- amorphous SiO₂ surface with an OH density of 4.1 nm⁻², reaction O-SiHCl2* + H2O → O-SiHCl(OH)* + HCl (co-reactant's ligand exchange; following O-H* + SiHCl3 → O-SiHCl2* + HCl; the grafted Si is bonded to one O of the surface), 1.45 nm² cell: RPBE//r²SCAN+rVV10 (remark: r2SCAN+rVV10 missed its lab check on barriers; one patch of a glass that a learned potential made) activation barrier relative to the adsorbed state 0.58 eV, energy of the transition state above the separated reactants 0.42 eV, Ea,rev (from adsorbed products) 0.70 eV, Ea,overall incl. desorption (largest energy increase from any state to a later one) 0.79 eV